Computed values

When AlGaTe2 [Cm, monoclinic] is calculated with r2SCAN+D3(BJ), the orientationally averaged effective hole mass (harmonic average) is 0.591 m₀, the max. Γ phonon freq. (computed cell) is 384.2 cm-1 and the mixing enthalpy with respect to C2/m GaTe and C2/m AlTe is -13.05 meV/atom.

We ran DFT-r2SCAN on Au2InAlS2Se2 [C2] (-3% biaxial strain in the (010) plane, other dimensions held) (remark: doubtful: two programs disagree under PBEsol) and found that its calculated Eg is 2.15 eV.